Computed values

crystal; system; theory; remark; log10 of the forward rate constant in s⁻¹ (200 °C); log10 of the forward rate constant in s⁻¹ (300 °C); log10 of the forward rate constant in s⁻¹ (400 °C); log10 of the backward rate constant in s⁻¹ (300 °C, per site at unit coverages)
surface reaction SiC(CH3)(NCH3)2(ads) → Me-amd(ads) + Si(ads) on Ru(10-11); Me-amd: N,N'-dimethylacetamidinate; harmonic transition-state theory on r²SCAN+rVV10//rev-vdW-DF2; the same calculation in rev-vdW-DF2 missed its lab check on barriers; 11.4; 11.7; 11.9; -2.0
cyclo[C(CHC)CCCHCHCH]* → cyclo[C(CC)CCCHCHCH]* + H* on Mo(321); -; harmonic transition-state theory on RPBE//rev-vdW-DF2; -; 3.0; 4.8; 6.1; 2.4
loss of one O atom from adsorbed COOH to the Rh(111) surface, leaving COH* and O*; -; harmonic transition-state theory on RPBE//rev-vdW-DF2; -; -4.8; -1.7; 0.5; -1.6